C12H12Cl3FN4O3S (space group P1) by r2SCAN+rVV10 → electron m* at 8° relative to [11−1] 4.3 m₀, electron m* at 13° relative to [1−10] 14 m₀, electron m* at 13° relative to [111] 18 m₀
HfNb2B6 (space group P6/mmm) by r²SCAN (remark: metallic, and in good metals electrons carry most of the heat) → ratio of bulk modulus to shear modulus 1.26, longitudinal sound velocity 8.31 km s⁻¹, vt 5.16 km s⁻¹, average sound velocity 5.69 km s⁻¹, T_Debye 801 K, minimum lattice thermal conductivity 2.3 W/(m·K)